DFT results

freestanding HfO2 membrane with (101) faces and 12 cation layers, derived from the centrosymmetric Pbcn polymorph, indexing cell: 4.9 × 5.7 × 5.2 Å, adsorbates: none by r2SCAN+rVV10 (remark: not checked against measurements) → interlayer spacing between cation layers 1 and 2 (numbered from the surface, averaged over both faces) 1.190 angstrom, interlayer spacing between cation layers 2 and 3 (numbered from the surface, averaged over both faces) 2.100 angstrom, interlayer spacing between cation layers 3 and 4 (numbered from the surface, averaged over both faces) 1.667 angstrom, interlayer spacing between cation layers 4 and 5 (numbered from the surface, averaged over both faces) 1.850 angstrom, interlayer spacing between cation layers 5 and 6 (numbered from the surface, averaged over both faces) 1.746 angstrom, interlayer spacing between cation layers 6 and 7 (numbered from the surface, averaged over both faces) 1.817 angstrom
unsupported (100) nanosheet of 8 cation layers taken from cubic rock-salt ZnO (Fm-3m), clean surface by r2SCAN+rVV10 (remark: not checked against measurements) → interlayer spacing between cation layers 1 and 2 (numbered from the surface, averaged over both faces) 2.090 angstrom, interlayer spacing between cation layers 2 and 3 (numbered from the surface, averaged over both faces) 2.143 angstrom, interlayer spacing between cation layers 3 and 4 (numbered from the surface, averaged over both faces) 2.127 angstrom, interlayer spacing between cation layers 4 and 5 (numbered from the surface, averaged over both faces) 2.130 angstrom
a free-standing (011) film of 8 cation layers cut from polar orthorhombic (Pca21) ZrO2, polar axis c, with 1 × (NH2⁻ added on the positive face and H⁺ added on the negative face) per 38 Å² cell by r2SCAN+rVV10 (remark: not checked against measurements) → separation of cation layers 1 and 2 (layer 1 at the face with positive polarization charge) 1.383 angstrom, separation of cation layers 2 and 3 (layer 1 at the face with positive polarization charge) 1.997 angstrom, separation of cation layers 3 and 4 (layer 1 at the face with positive polarization charge) 1.733 angstrom, separation of cation layers 4 and 5 (layer 1 at the face with positive polarization charge) 1.842 angstrom, separation of cation layers 5 and 6 (layer 1 at the face with positive polarization charge) 1.749 angstrom, separation of cation layers 6 and 7 (layer 1 at the face with positive polarization charge) 1.882 angstrom
free-standing (010) slab of polar orthorhombic (Pca21) Hf0.5Zr0.5O2 with 4 cation layers, c-axis polarization, plane-by-plane Hf/Zr alternation, top and bottom each with 2 × (2 F in place of one O) per 27 Å² cell by r2SCAN+rVV10 (remark: not checked against measurements; it may have no barrier to the lower form; only metastable) → interlayer separation Δz between cation planes 1 and 2 (plane 1 on the higher-vacuum-level side) 2.326 angstrom, interlayer separation Δz between cation planes 2 and 3 (plane 1 on the higher-vacuum-level side) 2.666 angstrom, interlayer separation Δz between cation planes 3 and 4 (plane 1 on the higher-vacuum-level side) 2.548 angstrom
free-standing α-Al2O3 in the corundum structure (R-3c, (10-10) slab, thickness = 12 cation layers), top and bottom surfaces each with 3 HCl added per 62 Å², Miller indices of the 4.8 × 4.8 × 13.0 Å cell by r2SCAN+rVV10 (remark: not checked against measurements) → interlayer spacing between cation layers 1 and 2 (numbered from the surface, averaged over both faces) 1.238 angstrom, interlayer spacing between cation layers 2 and 3 (numbered from the surface, averaged over both faces) 1.430 angstrom, interlayer spacing between cation layers 3 and 4 (numbered from the surface, averaged over both faces) 1.352 angstrom, interlayer spacing between cation layers 4 and 5 (numbered from the surface, averaged over both faces) 1.381 angstrom, interlayer spacing between cation layers 5 and 6 (numbered from the surface, averaged over both faces) 1.366 angstrom, interlayer spacing between cation layers 6 and 7 (numbered from the surface, averaged over both faces) 1.375 angstrom
a free-standing (210) film of 2 cation layers cut from brookite (Pbca) TiO2, indexed on a 9.2 × 5.4 × 5.1 Å cell, bare by r2SCAN+rVV10 (remark: not checked against measurements) → interlayer spacing between cation layers 1 and 2 (numbered from the surface, averaged over both faces) 3.491 angstrom
unsupported (110) nanosheet of 12 cation layers taken from cubic rock-salt AlN (Fm-3m), clean surface by r2SCAN+rVV10 (remark: not checked against measurements) → interlayer spacing between cation layers 1 and 2 (numbered from the surface, averaged over both faces) 1.202 angstrom, interlayer spacing between cation layers 2 and 3 (numbered from the surface, averaged over both faces) 1.553 angstrom, interlayer spacing between cation layers 3 and 4 (numbered from the surface, averaged over both faces) 1.374 angstrom, interlayer spacing between cation layers 4 and 5 (numbered from the surface, averaged over both faces) 1.450 angstrom, interlayer spacing between cation layers 5 and 6 (numbered from the surface, averaged over both faces) 1.412 angstrom, interlayer spacing between cation layers 6 and 7 (numbered from the surface, averaged over both faces) 1.434 angstrom
β-Ga2O3 film (C2/m phase, (-201) orientation, free-standing, 6 cation layers), planes indexed in a 12.2 Å × 3.0 Å × 5.8 Å cell, no surface passivation, after in-plane cell relaxation, using pre-relaxation areas by r2SCAN+rVV10 (remark: not checked against measurements) → interlayer spacing between cation layers 1 and 2 (numbered from the surface, averaged over both faces) 1.336 angstrom, interlayer spacing between cation layers 2 and 3 (numbered from the surface, averaged over both faces) 3.009 angstrom, interlayer spacing between cation layers 3 and 4 (numbered from the surface, averaged over both faces) 1.822 angstrom
free-standing (01-11) film of 6 cation layers cut from hexagonal (P-3m1) La2O3, indexed using lattice parameters 3.9, 3.9 and 6.1 Å, 2×1 simulation cell, 5 H2O per 55 Å² added to each of the two surfaces by r2SCAN+rVV10 (remark: not checked against measurements) → interlayer spacing between cation layers 1 and 2 (numbered from the surface, averaged over both faces) 3.041 angstrom, interlayer spacing between cation layers 2 and 3 (numbered from the surface, averaged over both faces) 3.017 angstrom, interlayer spacing between cation layers 3 and 4 (numbered from the surface, averaged over both faces) 2.954 angstrom